First-principles data

PBEsol run on GeSc₂SeTe₃ (Imm2), +1.5% [001] uniaxial strain, lateral dimensions fixed finished: energy relative to the unstrained cell = 1.573 meV/atom, uniaxial stress, positive in tension = 1.290 GPa
AIREBO (force field) run on cubic diamond (carbon), under biaxial strain of +2% in the (001) plane finished: energy relative to the unstrained cell = 15.90 meV/atom, mean in-plane stress, positive in tension = 21.54 GPa
rigid-ion Morse (force field) run on SnGeSi2O8 (Imm2), +2.4% biaxial strain in the (100) plane finished: energy relative to the unstrained cell = 16.05 meV/atom, mean in-plane stress, positive in tension = 10.41 GPa
MACE-MPA-0 (machine-learned potential) run on Al₂Mo₃TiC₂ (P3m1), [0001] axis strained uniaxially by -1% finished: energy relative to the unstrained cell = 1.037 meV/atom, uniaxial stress, positive in tension = -2.436 GPa
PET-OMAD-S (machine-learned potential) run on MoWTaTi (Cmm2), under biaxial strain of -1.6% in the (010) plane finished: energy relative to the unstrained cell = 6.551 meV/atom, mean in-plane stress, positive in tension = -4.265 GPa
PBE+D3(BJ) run on ReMo₃S₈ (Imm2), +2.4% [100] uniaxial strain, lateral dimensions fixed finished: energy relative to the unstrained cell = 4.896 meV/atom, uniaxial stress, positive in tension = 3.738 GPa
MACE-MPA-0 (machine-learned potential) run on SnSiO4 (Cc), +1.8% shear strain between [010] and [001] finished: energy relative to the unstrained cell = 0.336 meV/atom, shear stress = 0.323 GPa
PET-OMat-S (machine-learned potential) run on CrMn2GaN (P4/mmm), -3% biaxial strain in the (001) plane, other dimensions held finished: energy relative to the unstrained cell = 28.85 meV/atom, mean in-plane stress, positive in tension = -16.26 GPa
rev-vdW-DF2 run on ordered PbSe₀.₂₅Te₀.₇₅ (R3̄m), [112̄0] axis strained uniaxially by +3% finished: energy relative to the unstrained cell = 4.306 meV/atom, uniaxial stress, positive in tension = 1.345 GPa
MACE-MPA-0 (machine-learned potential) run on ordered Ta₀.₅Nb₀.₅O₂ (P2₁/c), under biaxial strain of -1% in the (010) plane finished: energy relative to the unstrained cell = 1.673 meV/atom, mean in-plane stress, positive in tension = -2.231 GPa
SevenNet-0 (machine-learned potential) run on AgPt3Au2 (C2), +1.6% biaxial strain in the (001) plane finished: energy relative to the unstrained cell = 4.664 meV/atom, mean in-plane stress, positive in tension = 2.721 GPa
MACE-MPA-0 (machine-learned potential) run on Al₃SbAs₂ (P3m1), under biaxial strain of -3% in the (0001) plane finished: energy relative to the unstrained cell = 19.29 meV/atom, mean in-plane stress, positive in tension = -4.208 GPa
PBEsol run on WMoSe4, sheet, +3% biaxial strain in its plane finished: energy relative to the unstrained cell = 23.60 meV/atom, mean in-plane stress, positive in tension = 3.927 N/m
Stillinger-Weber (force field) run on ordered Cd₀.₂Zn₀.₈S₀.₈Se₀.₂ (R3m), under biaxial strain of +1.5% in the (0001) plane finished: energy relative to the unstrained cell = 4.240 meV/atom, mean in-plane stress, positive in tension = 2.120 GPa
PET-OMAD-S (machine-learned potential) run on tetragonal indium monotelluride (I4/mcm), under +1.5% shear between [100] and [001] finished: energy relative to the unstrained cell = 0.330 meV/atom, shear stress = 0.227 GPa
SCAN run on chalcopyrite cadmium germanium arsenide (I4̄2d), under biaxial strain of -0.75% in the (001) plane finished: energy relative to the unstrained cell = 0.862 meV/atom, mean in-plane stress, positive in tension = -0.620 GPa
r2SCAN run on TiPtSi (Pnma), +1.6% biaxial strain in the (001) plane, other dimensions held finished: energy relative to the unstrained cell = 10.37 meV/atom, mean in-plane stress, positive in tension = 6.700 GPa
PET-OMAD-S (machine-learned potential) run on lautite (CuAsS) (Pnma), +1% biaxial strain in the (001) plane finished: energy relative to the unstrained cell = 0.992 meV/atom, mean in-plane stress, positive in tension = 0.834 GPa
PET-MAD-S 1.6 (machine-learned potential) run on Nb₂HfCN₂ (Imm2), [010] axis strained uniaxially by +2.4% finished: energy relative to the unstrained cell = 9.766 meV/atom, uniaxial stress, positive in tension = 11.14 GPa
PET-OMAD-S+D3(BJ) (machine-learned potential) run on tin(IV) fluoride (SnF₄) (I4/mmm), under biaxial strain of +0.8% in the (001) plane finished: energy relative to the unstrained cell = 1.464 meV/atom, mean in-plane stress, positive in tension = 2.172 GPa
PET-OMat-S (machine-learned potential) run on Bi2SbAsSe3Te3, sheet, +1% biaxial strain in its plane finished: energy relative to the unstrained cell = 1.269 meV/atom, mean in-plane stress, positive in tension = 0.644 N/m
GFN1-xTB (tight binding) run on AlGa₅P₃As₃ (Pm), under biaxial strain of +1.2% in the (010) plane finished: energy relative to the unstrained cell = 2.570 meV/atom, mean in-plane stress, positive in tension = 1.500 GPa
PBE run on KLaTe2 (R-3m), +3% uniaxial strain along [1-100] finished: energy relative to the unstrained cell = 4.070 meV/atom, uniaxial stress, positive in tension = 1.122 GPa
PBE run on ordered In₀.₇₅Al₀.₂₅N (R3m), under biaxial strain of +0.8% in the (0001) plane finished: energy relative to the unstrained cell = 1.485 meV/atom, mean in-plane stress, positive in tension = 2.138 GPa
PET-OMat-S+D3(BJ) (machine-learned potential) run on GaAl3N4 (Cm), -1.2% biaxial strain in the (001) plane finished: energy relative to the unstrained cell = 3.723 meV/atom, mean in-plane stress, positive in tension = -4.751 GPa
CHGNet 0.3.0 (machine-learned potential) run on NbVO₄ (Pc), under biaxial strain of +1.6% in the (001) plane finished: energy relative to the unstrained cell = 2.979 meV/atom, mean in-plane stress, positive in tension = 1.926 GPa
PET-OMat-S+D3(BJ) (machine-learned potential) run on LiSrTiH6 (F-43m), -3% uniaxial strain along [111] finished: energy relative to the unstrained cell = 1.941 meV/atom, uniaxial stress, positive in tension = -1.641 GPa
PBEsol run on Ti₃TaSi₃Ge (Pmm2), under biaxial strain of +2.4% in the (001) plane, other dimensions fixed (remark: doubtful) finished: energy relative to the unstrained cell = 14.57 meV/atom
rev-vdW-DF2 run on Ge₂BiSb₃Te₈ (Pm), under biaxial strain of +0.75% in the (001) plane finished: energy relative to the unstrained cell = 0.733 meV/atom, mean in-plane stress, positive in tension = 0.514 GPa
MACE-MPA-0 (machine-learned potential) run on SiGe7 (P-43m), -2% biaxial strain in the (110) plane finished: energy relative to the unstrained cell = 9.265 meV/atom, mean in-plane stress, positive in tension = -3.320 GPa
PET-OMAD-S+D3(BJ) (machine-learned potential) run on wurtzite indium antimonide, under biaxial strain of +3.6% in the (112̄0) plane finished: energy relative to the unstrained cell = 20.53 meV/atom, mean in-plane stress, positive in tension = 2.704 GPa
PET-OMat-S (machine-learned potential) run on vanadium nitride (VN) (P6₃/mmc), under biaxial strain of +1.5% in the (0001) plane finished: energy relative to the unstrained cell = 8.158 meV/atom, mean in-plane stress, positive in tension = 9.731 GPa